monoclinic InPd6Sr2Si (space group C2/m); DFT (r2SCAN); V/N 21.5 Å³ per atom
cubic Cu3Ni (space group Pm-3m); DFT (r2SCAN); Re εr at 633 nm wavelength -6.3; absorptive part ε2 of the complex permittivity for 633 nm light 20
rhombohedral ULa3Rb4Se8 (space group R-3m); r2SCAN+rVV10; electron DOS effective mass 1.0 mₑ; conduction-band effective DOS at 300 K 2.5e+19 per cm³; energy difference from the first conduction band to the next with the same spin 0.01 eV; valence-band density-of-states effective mass 20 mₑ; valence band effective density of states Nv at 300 K 2.3e+21 per cm³; energy offset ΔE to the next same-spin valence band 0.00 eV
tetragonal PdTiZr (space group I4mm); DFT (r2SCAN); volume-normalised absorption cross-section of a small spherical particle in water over 400–700 nm 14 μm²/μm³; volume-normalised absorption cross-section of a small spherical particle in water over 700–1350 nm 3.5 μm²/μm³
M′-TaSmO4; DFT (r2SCAN); shear elastic modulus 75.2 GPa; modulus of elasticity in tension 196 GPa; Poisson's ratio σ 0.30; crystallographic density Dx 8.52 g/cm³; bulk modulus under hydrostatic loading 159 GPa; universal anisotropic index 0.24; vs experiment: TaSmO4 (C2/c): density = 8.55 g/cm³ (X-ray diffraction)
trigonal Cr2CdRb3Cl9 (space group P-3m1); r2SCAN+U+rVV10; V/N 25.4 Å³ per atom
cubic In2Ir3La5 (space group I213); DFT (r2SCAN); bulk modulus B0 71 GPa
cubic PtRhMg2 (space group Fm-3m); DFT (r2SCAN) (remark: metallic, and in good metals electrons carry most of the heat); K/μ 1.96; longitudinal wave velocity 4.86 km/s; sound velocity vT (shear mode) 2.68 km/s; average elastic wave velocity vm 2.98 km/s; θD 360 K; κ_min 0.94 W/m-K
rhombohedral Ga2Au4Zr (space group R-3m); DFT (r2SCAN); Zr-4d N(EF) per eV per Zr atom 1.40; Au-5d N(EF) per eV per Au atom 0.14; Ga-4s N(EF) per eV per Ga atom 0.048; Ga-4p N(EF) per eV per Ga atom 0.49
tetragonal InRhSr2N (space group P4/mmm); DFT (r2SCAN); elastic constant C11 98.3 GPa; elastic constant C12 12.1 GPa; elastic constant C13 45.8 GPa; elastic constant C33 247 GPa; elastic constant C44 36.4 GPa; elastic constant C66 2.1 GPa
tetragonal NiNa2H5 (space group P4/mmm); DFT (r2SCAN); number of 3d electrons per nickel atom in filled states 8.8; band center ε_3d − EF of occupied Ni states -3.52 eV; number of 1s electrons per hydrogen atom in filled states 1.4; band center ε_1s − EF of occupied H states -5.02 eV
monoclinic PuHo2Cs2Se6 (space group C2/m); r2SCAN+rVV10; net magnetic moment excluding 4f moments 0.00 μB per formula unit
HfPdZn4 (space group P6/mmm); DFT (r2SCAN); DOS at the Fermi level 0.26 per eV per atom
rhombohedral Cu3K2RbSb2 (space group R-3m); r2SCAN+rVV10; number of 5s electrons per antimony atom in filled states 1.7; band center ε_5s − E_VBM of occupied Sb states -8.56 eV; number of 5p electrons per antimony atom in filled states 4.4; band center ε_5p − E_VBM of occupied Sb states -1.59 eV
hexagonal Zn3AuRh2Y3 (space group P-62m); DFT (r2SCAN); imaginary part of the dielectric constant due to interband transitions at 3 eV 14; imaginary part of the dielectric constant due to interband transitions at 5 eV 6.1
monoclinic OsGe2 (space group C2/m); DFT (r2SCAN); Re εr at 633 nm wavelength 22; absorptive part ε2 of the complex permittivity for 633 nm light 9.1
triclinic C6H18Cl2N2O2 (space group P-1); r2SCAN+rVV10 shifted to the HSE06 gap; RI at 589 nm (close to the ab-plane normal) 1.61; refractive index at 589 nm for light polarized at 44° to a 1.63; index of refraction at 589 nm along a principal axis tilted 37° from b 1.63
orthorhombic MoSrRbF6 (space group Imma); r2SCAN+U; average net Bader charge per Rb atom 0.93 e; average net Bader charge per Sr atom 1.73 e; average net Bader charge per Mo atom 2.15 e; average net Bader charge per F atom -0.80 e
tetragonal Os4PrB4 (space group P42/n); DFT (r2SCAN) (remark: metallic, and in good metals electrons carry most of the heat); K/μ 2.30; longitudinal wave velocity 5.61 km/s; sound velocity vT (shear mode) 2.94 km/s; average elastic wave velocity vm 3.29 km/s; θD 419 K; κ_min 1.2 W/m-K
tetragonal ordered ScRh2In0.5Ga0.5 (space group P4/mmm); DFT (r2SCAN); V/N 15.6 Å³ per atom
hexagonal ZnIrSc (space group P-62m); DFT (r2SCAN); V/N 16.4 Å³ per atom
TiNi3-type ThPd3 (space group P63/mmc); DFT (r2SCAN); imaginary part of the dielectric constant due to interband transitions at 0.5 eV 12; imaginary part of the dielectric constant due to interband transitions at 0.75 eV 13; imaginary part of the dielectric constant due to interband transitions at 1 eV 10; imaginary part of the dielectric constant due to interband transitions at 1.25 eV 9.8; imaginary part of the dielectric constant due to interband transitions at 1.5 eV 13; imaginary part of the dielectric constant due to interband transitions at 2 eV 17
rhombohedral CeMo3B4O12 (space group R32); r2SCAN+U; formation energy relative to the convex hull 27 meV atom⁻¹; crystallographic density Dx 4.89 g/cm³
NaTlNpS3 (space group P21/m); r2SCAN+rVV10; conduction-band effective mass 8.70 mₑ